Calculated properties

KScS2 (P-3m1)
functional: DFT (LDA)
bulk modulus: 62 GPa

LaNi2Ga (R-3m)
functional: MACE-MPA-0 (machine-learned potential)
bulk modulus: 84 GPa